At the DFT-HSE06 level, Zr₂N₂O (space group I4/mmm, no. 139) shows a V/N of 17.6 Å³ per atom.